Relaxed structures from a DFT study of cleavage through a sheet of Zn on Cu sites in the (100) plane of Cu (Fm-3m); 3.92 Zn per nm² or 1 per 4 primitive cells of the plane, neutral cell, cut between atomic planes 1.79 Å apart

They can include metastable forms, forms that only their symmetry keeps from distorting, and reference structures, such as a clean host or a free molecule. Many lattices were held, and may come from another functional. Learned potentials proposed many of the starting structures, and made any amorphous part.

A slab (31 Cu and 1 Zn atoms), relaxed in r2SCAN with the first 8 atoms held:
32
Lattice="5.0534 0 0 0 5.0534 0 0 0 25" pbc="T T F"
Cu 0 0 11.61
Cu 2.527 0 11.61
Cu 0 2.527 11.61
Cu 2.527 2.527 11.61
Cu 1.263 1.264 13.397
Cu 3.79 1.264 13.397
Cu 1.263 3.79 13.397
Cu 3.79 3.79 13.397
Cu 1.263 1.263 6.285
Cu 3.791 1.263 6.285
Cu 1.263 3.791 6.285
Cu 3.791 3.791 6.285
Cu 0 0 8.017
Cu 2.527 0 8.018
Cu 0 2.527 8.018
Cu 2.527 2.527 8.017
Cu 1.263 1.264 9.817
Cu 3.79 1.264 9.817
Cu 1.263 3.79 9.817
Cu 3.79 3.79 9.817
Cu 0 0 15.191
Cu 2.527 0 15.193
Cu 0 2.527 15.193
Cu 2.527 2.527 15.178
Cu 1.267 1.267 16.981
Cu 3.786 1.267 16.981
Cu 1.267 3.786 16.981
Cu 3.786 3.786 16.981
Cu 2.527 0 18.726
Cu 0 2.527 18.726
Cu 2.527 2.527 18.73
Zn 0 0 18.818

A periodic cell of the crystal with a sheet of the guest (Cu31Zn), relaxed in r2SCAN with its height free:
{"group": "P4/mmm", "cell": {"a": 5.053, "c": 14.376}, "sites": [["Cu", "1a", 0, 0, 0], ["Cu", "1c", 0.5, 0.5, 0], ["Cu", "1d", 0.5, 0.5, 0.5], ["Cu", "2e", 0, 0.5, 0.5], ["Cu", "2f", 0, 0.5, 0], ["Cu", "2g", 0, 0, 0.2488], ["Cu", "2h", 0.5, 0.5, 0.2484], ["Cu", "4i", 0, 0.5, 0.2489], ["Cu", "8r", 0.2499, 0.2499, 0.1244], ["Cu", "8r", 0.251, 0.251, 0.3734], ["Zn", "1b", 0, 0, 0.5]]}
